Simulation summary

Formula  Space group  System  Functional  Calculated energy gap [eV]  experiment
B2 NiAl  -  ε_biax = -2% in the (110) plane  MS2  0.00  unstrained NiAl (CsCl structure, Pm-3m): band gap = 0 eV (metallic, no gap)
Al3P2As  Imm2  +2.4% biaxial strain in the (001) plane  HSE06@PBE  1.91  -
Zr2SnPtS8  C2/m  +1.2% biaxial strain in the (100) plane  GFN1-xTB (tight binding)  0.29  -
monoclinic ordered SnS1.5Se0.5  P21/m, no. 11  -  PBE0@PBE  2.19  -
monoclinic Sr2SeSO2  Cc, no. 9  -  HSE06@PBE  2.33  -
cubic perovskite CsCaBr3  Pm-3m, no. 221  -  GW (G0W0@LDA)  6.42  -
Sc4InAl2GaN8  P2/m  +2% uniaxial strain along [010]  LDA  0.71  -
rhombohedral ordered Sn0.25Si0.75  R3m, no. 160  -  GW (G0W0@PBE)  0.58  -